{"compound": "germanium-I", "system": "point defect Sn(Ge), uncharged", "method": "GGA-PBEsol", "remark": "the host's gap nearly or wholly closes in this functional", "harmonic tin–germanium stretch constant for the 4 closest germanium atoms [eV/Å²]": 7.1}